Simulation summary

| Compound | Case | Method | Remark | Mean O 1s binding-energy shift of the 3 sites coordinated by 1 Ga and 3 Zn, referenced to the mean for O in the defect-free film [eV] | Mean O 1s binding-energy shift of the 5 sites coordinated by 2 In and 1 Ga, referenced to the mean for O in the defect-free film [eV] | O 1s XPS binding-energy shift from the element's average in the defect-free film (mean over the 4 sites with a bonding environment of 2 In, 1 Ga and 1 Zn) [eV] | Mean O 1s binding-energy shift of the 3 sites coordinated by 3 In and 1 Ga, referenced to the mean for O in the defect-free film [eV] | Mean O 1s binding-energy shift of the 6 sites coordinated by 1 In and 2 Ga, referenced to the mean for O in the defect-free film [eV] | O 1s XPS binding-energy shift from the element's average in the defect-free film (mean over the 6 sites with a bonding environment of 1 In, 1 Ga and 1 Zn) [eV] |
|---|---|---|---|---|---|---|---|---|---|
| a-InGaZnO4 (cooling rate 3 K/ps) | random atom, pristine structure | r2SCAN ΔSCF | not checked against measurements; a learned potential made the glass | 0.14 | -0.30 | -0.14 | 0.10 | 0.19 | -0.14 |